DFT results

Formula; Symmetry; Theory; Power factor S²σ at optimal hole doping at room temperature for a relaxation time of 10 fs [μW/(cm K²)]
Hg2SeS; P-4m2; a relaxation time of 10 fs in r2SCAN with spin-orbit coupling; 11.4